Simulation summary

Cs<sub>5</sub>KO<sub>7</sub>Ti<sub>2</sub> in P2<sub>1</sub>, #4; HSE06; calculated band gap: 4.92 eV
TbGaF$_4$ in Cm, #8; at 0 K, r2SCAN; maximum clamped Pockels coefficient r^S: 4.67 pm/V; max. n³r^S/ε (ε parallel to the field): 2.43 pm/V; clamped (n³r)_max: 24.2 pm/V
LiTiO$_2$ in I4$_1$/amd, #141; r2SCAN, for the best-conducting or the mean polarisation (remark: above a zero of ε1 at 0.37 eV that is too damped to count); lowest plasmon energy (best-conducting or mean polarization): 2.40 eV
CsSrAsSe$_4$ in Pnma, #62; r2SCAN+rVV10; shear modulus G: 7 GPa; elastic modulus (E): 19 GPa
La$_8$Ge$_{10}$Si$_8$O$_{13}$ in P-3m1, #164; HSE06; calculated minimum direct energy gap: 1.33 eV
Ni$_2$MnSeS$_2$ in P6$_3$/mmc, #194; r2SCAN; formation energy: -0.62 eV atom⁻¹
Bi$_2$TeSe$_2$(01-18) in R3m, #160; r2SCAN; surface energy per unit area: 0.26 J/m^2
2H-MoS$_2$; r2SCAN+rVV10; maximum directional lattice thermal conductivity at 300 K from the Boltzmann transport equation with r2SCAN: 99.37 W/m·K; κ$_L$ enhancement of the isotopically pure crystal over natural abundance at 300 K in r2SCAN with van der Waals interactions: 19.8 %